Simulation summary

Task: estimate the MACE-MPA-0+D3(BJ) (machine-learned potential) result for monoclinic CdI6Mg2 (C2/m, #12).
Answer: bulk modulus B_0 16 GPa

Q: What does AM05 give for tetragonal Al3NiRu2 (P4/mmm, #123)?
A: The N(E) within ~0.2 eV of E_F is 0.572 states/eV per atom.

Q: What does vdW-DF2 give for trigonal Se (P3121) (+1.5% uniaxial strain along [11-20])?
A: The effective mass of electrons is 0.20 m_0.

Task: estimate the GGA-PBEsol result for orthorhombic Hg2PbTe3 (Cmc21, #36).
Answer: heat of formation -0.1 eV/atom

Q: What does HSE06 give for monoclinic O2Si (Cc, #9) (remark: doubtful)?
A: The hole effective mass m_h* harmonically averaged over directions is 2.364 m_0.

Q: What does GGA-PBEsol give for Ti4Mn3Ru (Pmmm)?
A: The unit cell dimension a is 2.974 Å, the unit-cell parameter b is 4.217 Å, the cell parameter along the c axis is 8.369 Å, the density is 7.236 g cm⁻³, the average nearest-neighbor distance is 2.542 Å and the shortest bond length from Ru to its first coordination sphere is 2.580 Å.

Q: What does optB86b-vdW give for tetragonal Al2Ge2KNa (P4mm, #99)?
A: The calculated bandgap energy is 0.0 eV.

Task: estimate the r2SCAN+D3(BJ) result for monoclinic C20H28Br2O4 (P21/c, #14) (at 2 GPa) (remark: doubtful: two programs disagree under rVV10).
Answer: effective mass of electrons 8.04 m_0